Simulation summary

crystal	space group	case	functional	theoretical minimum vertical band gap [eV]
Cs2SnHg2Te4	C2/m	(010) surface, 7.0 Å film	hybrid DFT (HSE06)	1.716
(001) KScTi2O6 surface	C2/c, #15	film 8.8 angstroms in thickness	DFT (r2SCAN)	3.831
(010) MgHgZnS3 surface	Imm2, #44	film 4.0 angstroms in thickness	hybrid DFT (HSE06)	2.978
(11-20) KHBr2 surface	P6_3/mmc, #194	film 7.7 angstroms in thickness	hybrid DFT (HSE06)	5.447
(11-20) BaNiF6 surface	R-3m, #166	film 11.0 angstroms in thickness	hybrid DFT (HSE06)	3.866
(010) Cd2HgO3 surface	Imm2, #44	film 10.8 angstroms in thickness	DFT (PBEsol)	0.151
Li3LaAs2	P-3m1, #164	-	HSE12s	1.313
(100) In2GaPSb2 surface	I-4m2, #119	film 10.9 angstroms in thickness	r2SCAN+SOC	0.677